When a neutral Fe-on-Ni antisite in FeCoNi2 (space group P4/mmm) (32-atom cell, from the pure elements) is calculated with GGA-PBEsol, the formation enthalpy is 0.31 eV. When a gallium-on-zinc substitution (next to 4 Al, 4 Ta and 4 Zn) in Ta2Zn3Al3 (space group Pmmm) (on 1 of 12 sublattice sites) is calculated with GGA-PBEsol, the DOS near EF (about ±0.4 eV) is 0.367 states/eV per atom. We ran r²SCAN+SOC on BaAuAl2Ge (space group I4mm) and found that its DOS near EF (about ±0.4 eV) is 0.295 states/eV per atom. When Ag2SiSe3(100) (space group Cmc21) (12.0 Å slab) is calculated with r²SCAN, the γ_surf is 0.12 J/m². When AuAlS2 (space group P42/m) is calculated with HSE, the computed energy band gap is 4.50 eV. We ran r²SCAN on neutral carbon on the aluminum site in TiMoAlC (space group P63mc) (pure-element reservoirs, 32-atom supercell) and found that its formation enthalpy is 4.47 eV. When Nb2In5 (space group P4/mbm) is calculated with GGA-PBEsol, the lowest zone-center optical phonon frequency (negative if imaginary) is 55.60 cm-1. When Mn2FeCo (space group I-4m2) is calculated with MEAM (force field), the mean atomic volume is 11.8 Å³ per atom. When a neutral vacant scandium site in Sc2ZrAlC (space group P4/mmm) (pure-element reservoirs, 30-atom supercell) is calculated with DFT-LDA (remark: doubtful: it includes the strain energy of another functional's geometry), the formation enthalpy is 4.13 eV. We ran GGA-PBEsol on Ra2ScSbO6 (space group Fm-3m) and found that its average high-frequency dielectric constant is 4.695, its long-wavelength index of refraction (isotropic average) is 2.167 and its birefringence (ne − no) is 0.000. We ran r²SCAN on a vanadium-on-tantalum substitution in ZrTi2TaN4 (space group P2/m) (on 1 of 4 sublattice sites) and found that its DOS near EF (about ±0.4 eV) is 0.396 states/eV per atom, its spin polarization near EF is 0.38 % and its maximum local spin moment is 1.766 μ_B. When HgPo (space group Fm-3m) is calculated with PET-MAD-S 1.6 (machine-learned potential), the vL (polycrystal) is 2.434 km s⁻¹, the vt (polycrystal) is 1.222 km s⁻¹ and the elastic-constant Debye temperature TD is 130.7 K.